First-principles data

crystal; space group; system; theory; result
InAl2P3; C2/m; pressurized to 1.5 GPa; r2SCAN; "longest In–neighbour distance in the first coordination sphere 2.650 Å; dilatation ΔV/V -1.922 %"
YbNiIn2; Cmcm; -2% uniaxial strain parallel to [010]; r2SCAN; "longest In–neighbour distance in the first coordination sphere 3.375 Å; mean lateral strain ε_lat 0.544 %"
Ni3In2Te2; C2/m; under biaxial strain of +1.5% in the (100) plane; r2SCAN; "longest In–neighbour distance in the first coordination sphere 2.704 Å; (100) out-of-plane strain -1.564 %"
Ir2InB; Cmcm; -1% uniaxial strain parallel to [010]; r2SCAN; "longest In–neighbour distance in the first coordination sphere 2.936 Å; mean lateral strain ε_lat 0.303 %"
ordered In0.5Al0.5Te; Cm; +3% uniaxial strain parallel to [100]; HSE06; "longest In–neighbour distance in the first coordination sphere 4.232 Å; mean lateral strain ε_lat -0.948 %"
ordered In0.5Ga0.5BAs2; P1; -; r2SCAN; longest In–neighbour distance in the first coordination sphere 2.546 Å
CaAuIn; Pnma; pressurized to 4 GPa; r2SCAN; "longest In–neighbour distance in the first coordination sphere 2.845 Å; dilatation ΔV/V -5.346 %"
In2Au4BiSb; Amm2; -1.6% uniaxial strain along [010]; r2SCAN; "longest In–neighbour distance in the first coordination sphere 3.209 Å; mean lateral strain ε_lat 0.599 %"
hexaindium heptasulfide; P21/m; under biaxial strain of -0.75% in the (010) plane; r2SCAN; "longest In–neighbour distance in the first coordination sphere 3.079 Å; (010) out-of-plane strain 0.473 %"
ordered In0.5Ga0.5Bi; C2/m; under biaxial strain of +1.6% in the (001) plane; r2SCAN; "longest In–neighbour distance in the first coordination sphere 3.864 Å; (001) out-of-plane strain -1.352 %"
In2Al2PAs3; Cmmm; at 8 GPa; r2SCAN; "longest In–neighbour distance in the first coordination sphere 2.679 Å; dilatation ΔV/V -7.678 %"
CoAgInBi; Pmn21; -2.25% uniaxial strain parallel to [100]; r2SCAN; "longest In–neighbour distance in the first coordination sphere 2.829 Å; mean lateral strain ε_lat 0.993 %"
In4SiS4; Cc; -2% uniaxial strain along [010]; PBEsol; "longest In–neighbour distance in the first coordination sphere 3.689 Å; mean lateral strain ε_lat 0.963 %"
In3AlGaPAs4; C2; -4.5% biaxial strain in the (100) plane; HSE06; "longest In–neighbour distance in the first coordination sphere 2.580 Å; (100) out-of-plane strain 4.613 %"
strontium indate; Ama2; under biaxial strain of +0.75% in the (001) plane; r2SCAN; "longest In–neighbour distance in the first coordination sphere 2.077 Å; (001) out-of-plane strain -0.404 %"
In5BP6; C2/m; pressurized to 10 GPa; PBEsol; "longest In–neighbour distance in the first coordination sphere 2.708 Å; dilatation ΔV/V -10.38 %"
Ca2LaInS4; P2/m; under biaxial strain of -2.4% in the (001) plane; r2SCAN; "longest In–neighbour distance in the first coordination sphere 3.062 Å; (001) out-of-plane strain 2.244 %"
InGaS3; Cmc21; -0.5% uniaxial strain along [001]; r²SCAN+D3(BJ); "longest In–neighbour distance in the first coordination sphere 2.674 Å; mean lateral strain ε_lat 0.117 %"
ordered In0.2Ga0.6Al0.2Sb; Cm; +1.5% uniaxial strain parallel to [1-100]; r2SCAN; "longest In–neighbour distance in the first coordination sphere 2.826 Å; mean lateral strain ε_lat -0.333 %"
LaPdInGa2; Imm2; under biaxial strain of +3% in the (100) plane; r2SCAN; "longest In–neighbour distance in the first coordination sphere 2.803 Å; (100) out-of-plane strain -2.547 %"
ordered CuInTe1.5S0.5; C2; +1.6% uniaxial strain parallel to [001]; HSE06; "longest In–neighbour distance in the first coordination sphere 2.818 Å; mean lateral strain ε_lat -0.582 %"
indium monosulfide; Pnnm; +1.5% uniaxial strain parallel to [100]; HSE06; "longest In–neighbour distance in the first coordination sphere 2.805 Å; mean lateral strain ε_lat -0.156 %"
ordered In0.8Al0.2As; Cm; under biaxial strain of -0.75% in the (100) plane; HSE06; "longest In–neighbour distance in the first coordination sphere 2.648 Å; (100) out-of-plane strain 0.536 %"
Ba3In2Bi4; C2/m; +0.5% uniaxial strain parallel to [001]; r2SCAN; "longest In–neighbour distance in the first coordination sphere 3.096 Å; mean lateral strain ε_lat -0.150 %"